Computed values

Crystal & Symmetry & Case & Method & Remark & Result \\
\hline
4H-CSi & - & Cl_C-O_i associate, 4H polytype, charge 0, spin 1/2, on the quasi-cubic site of C, about Cs symmetry, nucleus: C with 4 Si at 1.85 to 1.89 Å, 1.85 Å from the atom with the most spin, mean of 2 alike & r2SCAN on HSE06 geometries & in a test radical the isotropic part was over 25% off the all-electron value & isotropic ¹³C hyperfine coupling constant 62.8 MHz; ¹³C anisotropic hyperfine parameter b (A∥ = a + 2b) 1.91 MHz \\
C & Fd-3m & interstitial C next to interstitial C, charge +1, spin 1/2, about C2h symmetry, nucleus: C with 4 C at 1.55 to 1.65 Å, 2.4 Å from the atom with the most spin, mean of 2 alike & PBEsol on HSE06 geometries & not a gapped ground state in this method & isotropic ¹³C hyperfine coupling constant 28.2 MHz; ¹³C anisotropic hyperfine parameter b (A∥ = a + 2b) 0.97 MHz; site spin magnetisation (Voronoi-cell integration) 0.012 electrons \\